Computed values

- tetragonal CrFe4Al3 (P4/mmm): r2SCAN magnetic moment per atom 0.00 μB/atom